Q: What does PBE0-D3(BJ)//ωB97X-D3(BJ) give for the Cl⁻ + MoOCl⁺ ion-pair channel of gas-phase MoOCl2 under electron impact (remark: not checked against measurements)?
A: The thermochemical threshold energy at 0 K is 9.18 eV.

Q: What does B2GP-PLYP-D3(BJ)//ωB97X-D3(BJ) give for the gas-phase DEA channel GaF2(OH) + e⁻ → GaF2 + OH⁻ (remark: not checked against measurements)?
A: The thermochemical threshold energy at 0 K is 2.51 eV.

Task: estimate the B2GP-PLYP-D3(BJ)//ωB97X-D3(BJ) result for the electron-induced dipolar dissociation of gaseous LaCl2(SH) into LaCl2⁺ and SH⁻ (remark: not checked against measurements).
Answer: thermochemical threshold energy at 0 K 7.72 eV

Q: What does ωB97M-V//ωB97X-D3(BJ) give for the gas-phase dissociative electron attachment e⁻ + SiCl3(OtBu) → SiCl2(OtBu) + Cl⁻ (remark: not checked against measurements)?
A: The thermochemical threshold energy at 0 K is 1.30 eV.

Task: estimate the CCSD(T)//ωB97X-D3(BJ) result for the F⁻ + Ge(OH)3⁺ ion-pair channel of gas-phase GeF(OH)3 under electron impact (remark: not checked against measurements).
Answer: thermochemical threshold energy at 0 K 9.89 eV

Q: What does ωB97M-V//ωB97X-D3(BJ) give for the gas-phase dissociative ionization e⁻ + TaCl4(NC4H8) → TaCl4 + NC4H8⁺ (rearranged) + 2 e⁻ (ligand: pyrrolidino) (remark: not checked against measurements)?
A: The thermochemical threshold energy at 0 K is 8.44 eV.

Task: estimate the ωB97M-V//ωB97X-D3(BJ) result for the gas-phase dissociative electron attachment e⁻ + SiH(NMe2)3 → Si(NMe2)3 + H⁻ (remark: not checked against measurements).
Answer: thermochemical threshold energy at 0 K 3.29 eV

Task: estimate the PBE0-D3(BJ)//ωB97X-D3(BJ) result for the gas-phase dissociative electron attachment e⁻ + ZnMe(iPr) → Zn(iPr) + CH3⁻ (remark: not checked against measurements).
Answer: thermochemical threshold energy at 0 K 2.96 eV